binary-encounter-Bethe (BEB) theory on Hartree-Fock orbitals with an ωB97M-V threshold run on gaseous AsF3, name: arsenic trifluoride (remark: this method missed its lab check) finished: peak total electron-impact ionization cross section = 5.48 Å²
r2SCAN run on amorphous In-Ga oxide (In:Ga = 1:5), O atom (bonded to 1 In and 2 Ga; 3.64 Å from the defect) at an O vacancy holding two H (charge +2; as one H on metal and a hydroxyl; the missing O was bonded to 3 Ga; nearest metals Ga at 1.8 Å, Ga at 2.1 Å, Ga at 2.1 Å, Ga at 3.1 Å and Ga at 3.6 Å) (remark: not checked against measurements; a learned potential made the glass; without the cell's charged background, about 0.2 eV higher per unit of positive charge; with the core hole its sign may differ) finished: initial-state O 1s binding-energy shift (relative to its element's mean in the defect-free film) = 0.55 eV, initial-state O 1s binding-energy shift (relative to the same atom without the defect) = 0.70 eV